{"compound": "the reaction Ir(acac)2* → Ir(CH3C(O)CC(CH3)O)(acac)* + H* on Ir(111)", "system": "acac: acetylacetonate", "method": "rev-vdW-DF2", "remark": "this method missed its lab check", "Ea from the adsorbed reactant [eV]": 0.57}
{"compound": "Hf(OMe)4 adsorbed on amorphous SiO2 with 4.1 Si-CH3 per nm²", "system": "coverage 0.69 per nm², intact", "method": "rev-vdW-DF2//r2SCAN+rVV10", "remark": "not checked against measurements; one small patch, and a learned potential made the glass; counts from the monomer, though the vapour can be largely dimers", "E_ads (negative for stable adsorption) [eV]": -0.68}
{"compound": "gas-phase fragmentation of precursor ion Mo(C₂H₄)(CO)₂⁺ to product ion Mo(CO)₂⁺ and neutral C₂H₄", "method": "ωB97M-V//ωB97X-D3(BJ)", "remark": "not checked against measurements; a ground state's spin is unsure", "ΔE of dissociation at 0 K [eV]": 1.49}
{"compound": "TiN", "space_group": "Fm-3m", "system": "Si migration by the vacancy mechanism, on Ti's site, paired with a vacancy of Ti", "method": "PBEsol on r2SCAN geometries", "remark": "not checked against measurements", "solute–vacancy binding enthalpy at 0 K (positive when the pair is bound) [eV]": 0.32}
{"compound": "pristine MgO(100)", "system": "surface Mg atom (bonded to 5 O, and to N of the adsorbate; 0.2 Å above the adsorbate-free surface's top heavy atom; one of 3 alike) beside intact adsorbed ZrCp(NMe2)3, coverage 0.71 per nm²", "method": "r2SCAN ΔSCF on r2SCAN+rVV10 geometries", "remark": "its lab check passed, but had no case like this; a bond of the surface opens", "binding energy offset of the magnesium 2p3/2 photoemission peak from the substrate's own peak [eV]": 0.47, "Mg 2p3/2 core-level shift excluding final-state screening, relative to the same line of the substrate [eV]": 0.44, "final-state (screening) contribution to the Mg 2p3/2 binding energy shift from the substrate line [eV]": 0.03}
{"compound": "dissociation of adsorbed CH₃NC(CH₂)NCH₃ into CH₃NC(CH₂)NCH₂* and H* on Si-terminated NiSi₂(111)", "method": "RPBE//rev-vdW-DF2", "remark": "not checked against measurements", "reaction energy E_rxn, non-interacting separate adsorbates [eV]": 0.36}
{"compound": "second TS in the Si-O bond-breaking reaction of the SiO₂ model cluster SiF₃-OSi(OSiH₃)₃ with OH⁻(aq)", "system": "3 further explicit waters, etchant at 1 mol/L, associative path; at this point: Si-O forms", "method": "ωB97M-V/SMD//B3LYP-D4", "Wiberg bond order (WBO) of the silicon–oxygen bond to the leaving group": 0.59, "central Si atomic charge (IAO) [e]": 1.98, "IAO atomic charge on the departing O atom [e]": -1.02, "Wiberg bond index (WBI) for the incipient Si–O bond": 0.07}
{"compound": "bare Si(001)-2×1 surface", "system": "reaction PH3(g) → PH2* + H* (dissociative adsorption) at the two atoms of one dimer (bare Ge and bare Ge), 2.36 nm² cell", "method": "RPBE//r2SCAN+rVV10", "remark": "not checked against measurements", "ΔE_rxn from the separated reactants to the product [eV]": -0.93}